Within ωB97X-D3(BJ), the entrance-channel complex of the gas-phase TaI5 + Al(C2H5)3 → Ta(C2H5)I4 + Al(C2H5)2I exchange reaction (multiplicity: singlet) is found to have an aluminum–iodine distance for the bond that the reaction forms of 2.81 Å and a Mayer bond order for the aluminum–iodine bond established in the course of the reaction of 0.39. the gas-phase abstraction pathway from MoI4 + SiH3 to MoI3 + SiH3I was studied in transition-state theory with Eckart tunneling on PW6B95-D3(BJ)//ωB97X-D3(BJ) (remark: not checked against measurements; in ωB97M-V at 300 °C it's limited by collisions, so only an upper bound; overstated, as the saddle lies below the reactants), where its log10 k_HPL at 100 °C (k in cm³/molecule/s) equals -9.4, its log10 k_HPL at 200 °C (k in cm³/molecule/s) equals -9.3, its log10 k_HPL at 300 °C (k in cm³/molecule/s) equals -9.3 and its log10 k_HPL at 400 °C (k in cm³/molecule/s) equals -9.3. BH(CO)⁻ formation by electron attachment to gas-phase BH2(CO) with loss of a neutral hydrogen atom was studied in ωB97M-V//ωB97X-D3(BJ) (remark: not checked against measurements), where its thermochemical threshold Eth(0 K) equals 2.76 eV. S on the C site in 3C-carborundum (F-43m) (global-minimum configuration found for each charge state) was studied in HSE06 (remark: not checked against measurements), where its change in defect formation energy at -1.5% volumetric strain under hydrostatic deformation, charge state +2, Fermi level at the VBM equals 208 meV, its change in defect formation energy at +1.5% volumetric strain under hydrostatic deformation, charge state +2, Fermi level at the VBM equals -202 meV, its change in defect formation energy at -2% biaxial strain in the (001) plane for charge state +2, with the Fermi level at the VBM equals 537 meV, its change in defect formation energy at +2% biaxial strain in the (001) plane for charge state +2, with the Fermi level at the VBM equals -61 meV, its change in defect formation energy at -1% strain under uniaxial stress along [110], charge state +2, Fermi level at the VBM equals 235 meV and its change in defect formation energy at +1% strain under uniaxial stress along [110], charge state +2, Fermi level at the VBM equals -16 meV. Within ωB97M-V/SMD//B3LYP-D4 with no outer waters, the aqueous conversion of [OsO4(OH)2]²⁻ (distorted octahedral, singlet) to [OsO5]²⁻ (trigonal bipyramidal, singlet) (stoichiometry completed with H₂O(l)) (remark: not checked against measurements) is found to have a Gibbs energy change under standard-state conditions at 25 °C of 1.8 kJ/mol. Cd on the Al site in alpha-aluminium oxide (net magnetization 1 μB (q = 0), 0 μB (q = -1)) was studied in HISS + one-dimensional multiphonon theory with HSE06 coupling (remark: from an extrapolated curve; other routes probably dominate; depends on where the coupling is taken; such values missed their lab check badly, and real capture can be far faster), where its direct NMP hole capture cross section, 300 K, charge state -1 equals 2.1e-15 cm². N on O's site next to interstitial H in monoclinic HfO2 (P21/c) (on the O site with 4 Hf neighbours at a mean 2.20 Å, net spin 1 μB at charge -1 and 0 μB at charge -2, in a metastable form at charge -1) was studied in DD-r2SCAN (remark: one charge is never the lowest (negative U); the pair isn't bound at some charges), where its (−1/−2) level relative to the valence band maximum equals 3.33 eV and its (−1/−2) level's depth below the conduction band minimum equals 3.25 eV. Within PBE0-D3(BJ)//ωB97X-D3(BJ), the gas-phase dissociation MoCl4(NEtMe) → MoCl4 + NEtMe (remark: not checked against measurements) is found to have a D_0 of 1.76 eV.